DFT results

CrB-type VB | r²SCAN | worst-axis ρ0λ: 17.9 ×10⁻¹⁶ Ω m²
monoclinic MnNaRb2O4 (space group P21/m, No. 11) | r2SCAN+U | abs(CQ) for Mn: 3.12 MHz | highest Mn NQR frequency: 0.835 MHz
orthorhombic MgSrK2Sb2 (space group Pmc21, No. 26) | r2SCAN+rVV10 | abs(CQ) for Mg: 3.60 MHz | highest Mg NQR frequency: 0.999 MHz
rhombohedral TlH3F4 (space group R-3c, No. 167) | r2SCAN shifted to the HSE06 gap with spin–orbit coupling | n(0): 1.54 | high-frequency dielectric constant: 2.38 | 589 nm refractive index: 1.56 | optical anisotropy Δn in the long-wavelength limit: 0.019 | Δn at 589 nm: 0.017 | Vd: 40
tetragonal SnCrRb2Br6 (space group I4/mmm, No. 139) | r2SCAN+U+rVV10 | formation energy from the elements: -1.3 eV/atom
Mg8Au2Al (space group Imm2) | r²SCAN | electronic DOS at the Fermi energy: 0.29 per eV per atom
YbBr3 (space group C2/m) | r2SCAN+rVV10 shifted to the HSE06 gap | n(0): 1.98 | high-frequency dielectric constant: 3.91 | 589 nm refractive index: 2.21 | optical anisotropy Δn in the long-wavelength limit: 0.011 | Δn at 589 nm: 0.036 | direct absorption onset at α = 1 μm⁻¹: 2.52 eV
monoclinic AlGa2Ca8 (space group C2/m, No. 12) | r²SCAN | average Bader volume of Ca: 19.0 Å^3 | average Bader volume of Ga: 60.8 Å^3 | average Bader volume of Al: 70.3 Å^3
orthorhombic La4N2S3 (space group Pnnm, No. 58) | r²SCAN | electron effective mass for density of states calculations: 1.1 m0 | effective conduction band density of states (300 K): 3e+19 per cm³ | ΔE to next CB: 0.01 eV | mh: 1.3 m0 | density-of-states mass md* for holes: 2.7 m0 | hole effective density of states (Nv) at 300 K: 1.1e+20 per cm³
tetragonal Zn2Ni4La (space group I4/mmm, No. 139) | r²SCAN | number of 5d electrons per lanthanum atom in filled states: 2.8 | lanthanum 5d band centre (filled states only, Fermi level at zero): -2.87 eV | number of 4f electrons per lanthanum atom in filled states: 0.3 | lanthanum 4f band centre (filled states only, Fermi level at zero): -1.63 eV | number of 3d electrons per nickel atom in filled states: 9.0 | nickel 3d band centre (filled states only, Fermi level at zero): -1.54 eV
orthorhombic HgCu2O3 (space group Pmmn, No. 59) | r²SCAN | N(EF) including spin-orbit coupling: 0.013 per eV per atom
rhombohedral RhV3Zr2 (space group R-3m, No. 166) | r²SCAN | average partial charge on zirconium by Bader partitioning: 1.25 e | average partial charge on vanadium by Bader partitioning: -0.07 e | average partial charge on rhodium by Bader partitioning: -2.29 e